First-principles data

r2SCAN+rVV10 run on Zr4PSe5 (C2/m) finished: magnetic moment per atom = 0.0 μB/atom
r2SCAN meta-GGA run on BaGeN₂ (Pbca) finished: magnetic moment per atom = 0.0 μB/atom
r2SCAN+rVV10 run on Sc4TaN5 (P63/mmc) finished: magnetic moment per atom = 0.0 μB/atom
DFT (PBEsol) run on ScTi2Pb (Cmcm) finished: magnetic moment per atom = 0.0 μB/atom
r2SCAN meta-GGA run on Ra₃GeO₅ (I4/mcm) finished: magnetic moment per atom = 0.0 μB/atom
r2SCAN meta-GGA run on Pr₂WC₂ (P4₂/mnm) (remark: 4f moments left out) finished: magnetic moment per atom = 0.0 μB/atom
r2SCAN meta-GGA run on Zr₂TcAl₃ (P6₃/mmc) finished: magnetic moment per atom = 0.0 μB/atom
r2SCAN+rVV10 run on CaAu (Cmcm) finished: magnetic moment per atom = 0.0 μB/atom
r2SCAN meta-GGA run on Sr16Nb8PO24N7 (P2/m) finished: magnetic moment per atom = 0.0 μB/atom
r2SCAN meta-GGA run on Lu2IrIn (P4/mmm) finished: magnetic moment per atom = 0.0 μB/atom
HSE06+D3 run on PtAsSe (Pbcn) finished: magnetic moment per atom = 0.0 μB/atom
HSE06 hybrid DFT run on AgZn₂InPo₄ (I4̄2m) finished: magnetic moment per atom = 0.0 μB/atom